Computed values

bare RuAl(110) surface, surface Ru atom (bonded to 6 Al and 4 Ru, and to As of the adsorbate; 0.1 Å above the adsorbate-free surface's top heavy atom) beside intact adsorbed AsH3, coverage 1.00 per nm² | PBEsol ΔSCF on r2SCAN+rVV10 geometries (remark: its lab check passed, but had no case like this; at best metastable, as a reacted form is lower) | Ru 3d5/2 relative binding energy (substrate line set to zero): 0.19 eV